Computed values

We ran r2SCAN on HSE06 geometries on C on Si's site next to interstitial H in diamond cubic Si in Fd-3m (charge 0, spin 1/2, about C3v symmetry, nucleus: Si with 4 Si at 2.35 to 2.37 Å, 3.86 Å from the atom with the most spin, mean of 6 alike) (remark: the isotropic part lacks core polarization) and found that its A$_{iso}$(²⁹Si) is -8.25 MHz and its A$_{dip}$(²⁹Si) (A∥ = A$_{iso}$ + 2A_dip) is -0.71 MHz.